Computed values

The (100) surface of Cd3SnSe4 in I-42m (15.6 Å film) was studied in AM05, where its E_vac − E_CBM equals 4.87 eV.
The (001) facet of TaIrO4 in C2/m, monoclinic (film 12.7 angstroms in thickness) was studied in OFR2, where its E_vac − E_CBM equals 3.88 eV.
A (100) film of CaMgSb2 (about 9 Å thick ({100} on the underlying tetragonal axes)) was studied in LDA, where its E_vac − E_CBM equals 3.83 eV.
The (100) facet of CaLa2ThN4 in I4/mmm, tetragonal (film 12.8 angstroms in thickness) was studied in HSE06, where its E_vac − E_CBM equals 1.57 eV.
Within HISS, the (010) facet of SrSbO2Cl in P21/m, monoclinic (film 12.5 angstroms in thickness) is found to have an E_vac − E_CBM of 1.55 eV.
The (010) facet of W2RuSe4 in P-1, triclinic (film 13.2 angstroms in thickness) was studied in HSE06, where its E_vac − E_CBM equals 4.16 eV.
Within MS2, the (11-20) facet of KBaSb in P63/mmc, hexagonal (film 6.0 angstroms in thickness) is found to have an E_vac − E_CBM of 2.16 eV.
Within r2SCAN, the (100) facet of Li2BaSiTe4 in I-42m, tetragonal (film 7.5 angstroms in thickness) is found to have an E_vac − E_CBM of 3.82 eV.
Within WC, the (11-20) facet of ordered In0.2Al0.8P0.6Sb0.4 in R3m, rhombohedral (film 4.1 angstroms in thickness) is found to have an E_vac − E_CBM of 3.53 eV.
A sheet of CaPb2O2Cl2 was studied in HSEsol, where its E_vac − E_CBM equals 2.79 eV.
Within r2SCAN, the (10-10) facet of Cs2LiCrBr6 in P-3m1, trigonal (film 19.3 angstroms in thickness) is found to have an E_vac − E_CBM of 3.67 eV.
The (010) facet of sodium cyanamide in C2/m, monoclinic (film 9.9 angstroms in thickness) was studied in N12, where its E_vac − E_CBM equals 1.46 eV.